{"formula": "HfIr2Zn", "sg": "Fm-3m", "xc": "LDA+SOC", "remark": "doubtful", "electronic density of states near the Fermi level (within about 0.4 eV) [states/eV per atom]": 0.188}
{"formula": "Sc8Ni6InSn", "sg": "P2/m", "xc": "MACE-MPA-0 (machine-learned potential)", "formation energy per atom [eV/atom]": -0.46}
{"formula": "rhombohedral Cd2Zn3SSe4", "sg": "R3m, #160", "case": "Cd-site In (next to 3 S and 1 Se), 1 in 8", "xc": "PBEsol+D3(BJ)", "remark": "doubtful: it includes the strain energy of another functional's geometry", "substitution energy [eV]": 1.00}
{"formula": "Ca2AgN", "sg": "Cmcm", "xc": "PET-OMAD-S (machine-learned potential)", "mean atomic volume [Å3/atom]": 19.6}
{"formula": "rhombohedral MgCN2", "sg": "R-3m, #166", "case": "(11-20) facet, 9.8 Å film", "xc": "r²SCAN", "E_vac − E_CBM [eV]": 1.51}
{"formula": "monoclinic Cd2HgSe2Te", "sg": "Cm, #8", "case": "(010) facet, 6.6 Å film", "xc": "HSE", "E_vac − E_CBM [eV]": 3.92}
{"formula": "tetragonal Nb4VGe3", "sg": "I4/mcm, #140", "case": "(101) facet, 11.2 Å film", "xc": "PET-MAD-S 1.6 (machine-learned potential)", "specific surface energy [J m⁻²]": 2.21}
{"formula": "A15 Ta3Pt", "xc": "N12-SX", "remark": "doubtful: the average over energy may be far from the value at the Fermi level itself, and can even change the other way", "electronic density of states near the Fermi level (within about 0.4 eV) [states/eV per atom]": 0.740}
{"formula": "tetragonal Ca2CoNaN", "sg": "P4/mmm, #123", "xc": "SevenNet-0 (machine-learned potential)", "mean atomic volume [Å3/atom]": 20.0}
{"formula": "Cs2Pt2NiSe4", "sg": "Fmmm", "case": "neutral Cu interstitial, 36-atom cell", "xc": "r²SCAN+rVV10", "calculated widest DOS gap near the Fermi level E_F [eV]": 0.714, "calculated ε(lowest unoccupied) − ε(highest occupied) [eV]": 0.000}
{"formula": "YbAl2Si2", "sg": "P-3m1", "case": "(11-20) surface, 12.4 Å film", "xc": "PET-OMat-S (machine-learned potential)", "specific surface energy [J m⁻²]": 0.99}
{"formula": "Co3GaAl3", "sg": "R-3m", "xc": "r²SCAN", "formation energy per atom [eV/atom]": -0.39}
{"formula": "orthorhombic YSc2RhAl3Si2", "sg": "Amm2, #38", "xc": "r²SCAN", "lattice parameter a [angstrom]": 4.125, "b lattice parameter [angstrom]": 11.66, "lattice constant c [angstrom]": 6.637}
{"formula": "monoclinic Sr4Cu2Al3", "sg": "C2/m, #12", "case": "(110) facet, 7.8 Å film", "xc": "r²SCAN+SOC", "electronic density of states near the Fermi level (within about 0.2 eV) [states/eV per atom]": 0.766}
{"formula": "titanite-type CaGe2O5", "sg": "C2/c, #15", "case": "Ca-site vanadium, 1 in 4", "xc": "r²SCAN", "substitution energy [eV]": 3.46}
{"formula": "BaTl2S2", "sg": "R-3m", "xc": "rVV10", "elastic constant C44 [GPa]": 23.46, "Poisson's ratio ν_H in the Hill approximation": 0.275}
{"formula": "MnP-type ZrTe", "case": "(110) facet, 6.7 Å film", "xc": "r²SCAN", "remark": "doubtful: the cells may differ in a second way, such as a distortion that only some of them made, so their differences needn't come from the stated change", "work function Φ [eV]": 3.70}
{"formula": "orthorhombic YbMgGe", "sg": "Pnma, #62", "case": "neutral H interstitial, 24-atom cell, from the pure elements", "xc": "GGA-PBEsol", "defect formation enthalpy ΔH_f [eV]": -0.33}
{"formula": "monoclinic Pd5Al6", "sg": "C2/m, #12", "case": "(110) facet, 11.0 Å film", "xc": "r²SCAN", "mean distance to the closest neighbouring atom [angstrom]": 2.521, "slab thickness between the outermost nuclei [angstrom]": 9.813, "closest atom–atom distance [angstrom]": 2.467}
{"formula": "tetragonal VMn2Al5", "sg": "I4/mmm, #139", "case": "neutral missing Al atom (next to 8 Al and 4 V), 32-atom cell", "xc": "r²SCAN", "remark": "doubtful", "electronic density of states near the Fermi level (within about 0.4 eV) [states/eV per atom]": 0.413, "spin polarisation of the electronic states near the Fermi level [%]": -22.44, "net magnetic moment of the simulation cell (spin only) [μB]": 19.9, "largest local magnetic moment (spin contribution) [μB]": 2.992}
{"formula": "hexagonal MgCu2In", "sg": "P6_3/mmc, #194", "case": "neutral Mg-on-In antisite, 32-atom cell", "xc": "OFR2", "electronic density of states near the Fermi level (within about 0.4 eV) [states/eV per atom]": 0.308}
{"formula": "Ca3Pt4Si2", "sg": "C2/m", "xc": "rMS-RPBEl", "electronic density of states near the Fermi level (within about 0.2 eV) [states/eV per atom]": 0.505}
{"formula": "BaH2TeO2F4", "sg": "Pmn21", "xc": "r²SCAN+D3(BJ)-ATM", "remark": "doubtful", "m_h* (harmonic average over directions) [mₑ]": 6.950}
{"formula": "Ti2Sn", "sg": "P63/mmc", "xc": "SCAN+rVV10", "electronic density of states near the Fermi level (within about 0.4 eV) [states/eV per atom]": 0.793}
{"formula": "monoclinic Ga3P2As", "sg": "Cc, #9", "case": "neutral Cu interstitial, 36-atom cell, from the pure elements", "xc": "HSE", "remark": "doubtful: it includes the strain energy of another functional's geometry", "defect formation enthalpy ΔH_f [eV]": 2.43}
{"formula": "tetragonal PuSbTe", "sg": "P4/nmm, #129", "case": "(100) facet, 6.4 Å film", "xc": "r²SCAN", "electronic density of states near the Fermi level (within about 0.2 eV) [states/eV per atom]": 0.812, "spin polarisation of the electronic states near the Fermi level [%]": 51.58, "largest local magnetic moment (spin contribution) [μB]": 4.935}
{"formula": "hexagonal Ti4AuC2Sb", "sg": "P-6m2, #187", "case": "neutral Au-on-Sb antisite, 32-atom cell", "xc": "r²SCAN", "mean outward relaxation of the nearest neighbours around the defect [angstrom]": -0.002, "greatest distance moved by any host atom [angstrom]": 0.038}
{"formula": "rhombohedral MoAl5", "sg": "R-3c, #167", "case": "Mo-site Pt, 1 in 8", "xc": "MS-B86bl", "remark": "doubtful: it includes the strain energy of another functional's geometry", "substitution energy [eV]": 0.09}
{"formula": "monoclinic In3AlP2Sb2", "sg": "Pm, #6", "case": "P-site Sn (next to 1 Al and 3 In), 1 in 8", "xc": "mBEEF", "remark": "doubtful: it includes the strain energy of another functional's geometry", "substitution energy [eV]": 1.45}
{"formula": "L12 PdCu3", "sg": "Pm-3m, #221", "case": "Cu-site Au, 3.7% Au", "xc": "r²SCAN", "lattice parameter a [angstrom]": 3.691, "average of the 12 shortest interatomic distances from the doping site [angstrom]": 2.668, "relative change in volume per atom [%]": 1.527}
{"formula": "BiAlO3", "case": "(100)-oriented film, about 8 Å thick (on the ordered crystal's own axes)", "xc": "LDA", "ionization potential [eV]": 5.92}
{"formula": "YRh2GaSi", "sg": "P4/nmm", "case": "neutral Y vacancy, 30-atom cell, from the pure elements", "xc": "r²SCAN", "defect formation enthalpy ΔH_f [eV]": 4.08}